Meep, on r2SCAN with the gap of HSE06 predicts that Ba2CdAs2 (Cmc21) has a metalens zone efficiency at 532 nm of 10.1 %. Meep, on r2SCAN with the gap of HSE06 predicts that lithium trititanate (Li₂Ti₃O₇) (P2₁/m, no. 11) has a metalens zone efficiency at 532 nm of 34.7 %. Meep, on r2SCAN with the gap of HSE06 predicts that Sr2Bi4Ti5O18 (Aea2) (gap: own, wavelength: 532, pitch: 239, height: 266) has a metalens zone efficiency at 532 nm of 51.3 %. Meep, on r2SCAN with the gap of HSE06 predicts that Mg2Ga2Se2S3 (P-3m1) has a metalens zone efficiency at 532 nm of 60 %.